Se4 Sn1 Ta1 (P2/m), atomically thin sheet, 2 ML | PBE+D3(BJ) | mean nearest-neighbour distance: 2.610 Å | distance between the outermost atomic planes: 9.120 Å | average layer-to-layer distance: 5.951 Å
rock salt lanthanum monoselenide, (110) surface, 12.8 Å thick film | r²SCAN | workfunction: 2.24 eV
hexagonal diamond Si (P63/mmc), (11-20) surface, 5.7 Å film, hydrogen-capped | PBEsol | electron affinity: 3.11 eV
Pt1 S2 Te2 Zr1 (Pm), atomically thin sheet, 2 ML | PBE (remark: doubtful) | workfunction: 4.31 eV
fcc platinum, neutral Pt interstitial, pure-element reservoirs, 27-atom supercell | PBE | energy of formation: 7.75 eV
ordered AlP0.5As0.5 (P-4m2) | PBE | cell parameter a: 3.976 Å | c lattice constant: 5.621 Å
CdI2-type magnesium iodide, atomically thin sheet, 4 ML | HSE06@PBE | calculated smallest valence-to-conduction band gap at the same k-point: 4.843 eV
ordered In1.5Al0.5O3 (R3), Si substitutional on Al, substitution level 1/4 | PBEsol (remark: doubtful: it includes the strain energy of another functional's geometry) | substitution energy E_sub: 1.48 eV
Bi1 I2 Sb1 Se2 (P2_1/m), atomically thin sheet, 2 ML | HSEsol | IP: 6.32 eV
Ge5Si2C (P3m1), neutral Si vacancy (next to 4 Ge), under -0.5% of biaxial strain in the (0001) plane (on the ordered crystal's own axes), 32-atom cell | GFN1-xTB (tight binding) | electronic DOS in a window of about ±0.4 eV centered on the Fermi energy: 0.240 states/eV per atom
Ge1 Sb2 Sn1 Te5 (Cm), neutral Li in an interstitial position, 36-atom supercell | PBEsol | largest displacement magnitude among host-lattice atoms: 0.155 Å
C5 Si3 (P3m1) | GFN1-xTB (tight binding) | V/N: 9.9 Å3/atom
Pb7 S8 Sb1 (Cm), dopants on mutually distant sites | PBE (remark: doubtful: it includes the strain energy of another functional's geometry) | pair binding energy (negative = bound): -0.061 eV
GaAlSb2 (R3m), (11-20) surface, 8.7 Å film | revPBE+D3(BJ) | electron affinity: 3.76 eV
Bi4S3Te3 (C2/m), sheet, 2 layers | PBE+D3 | electron affinity: 4.96 eV
ε-Ag3Sn (Pmmn), (100) surface, 7.3 Å film | PET-OMat-S (machine-learned potential) | γ_surf: 0.55 J/m^2